First-principles data

compound & space group & system & theory & remark & result \\
\hline
TaW$_2$Mo & P2/m, No. 10 & (001) biaxial strain, ε = +1.5% & EAM (force field) & - & energy relative to the unstrained structure 10.31 meV atom⁻¹; mean in-plane stress (negative in compression) 6.652 GPa \\
Ir$_2$Cu & I4/mmm, No. 139 & - & PBEsol & - & calculated bandgap 0.00 eV \\
InAlP2 & Ima2 & - & SevenNet-l3i5 (machine-learned potential) & - & cell volume per atom 23.5 A^3/atom \\
La$_2$PdTi$_3$O$_{10}$ & I$\bar{4}$m2, No. 119 & - & SevenNet-0 (machine-learned potential) & - & VRH shear modulus G 49.96 GPa; aggregate Young's modulus Y (VRH) 130.0 GPa; c$_{11}$ 278.2 GPa; c$_{12}$ 71.77 GPa; c$_{13}$ 79.26 GPa; c$_{33}$ 97.19 GPa \\
zinc-blende Si$_{0.5}$Ge$_{0.5}$ & F$\bar{4}$3m, No. 216 & shear strain of +3.38% between the [110] and [001] directions & r²SCAN & - & energy relative to the unstrained structure 5.770 meV atom⁻¹; shear stress τ 2.561 GPa \\
fluorite-type magnesium dihydride & - & - & LDA (VWN) & - & density of electronic states g(E) within roughly 0.2 eV on either side of the Fermi level 0.088 states/eV per atom \\
ordered YIn$_{0.5}$Ga$_{0.5}$O$_3$ & P$\bar{6}$m2, No. 187 & shear strain of +1.2% between the [11$\bar{2}$0] and [0001] directions & PBE & - & calculated E$_g$^dir 2.461 eV \\
RuMg & P4/mmm & - & WC & doubtful: the cell is unstable against strain in DFT & c$_{11}$ 154.3 GPa; c$_{12}$ 168.1 GPa; c$_{13}$ 93.44 GPa; c$_{33}$ 204.9 GPa; c$_{44}$ 68.52 GPa \\